First-principles data

r²SCAN predicts that orthorhombic AlF6NOZn (Pnma, #62) has a bulk modulus B of 28 GPa.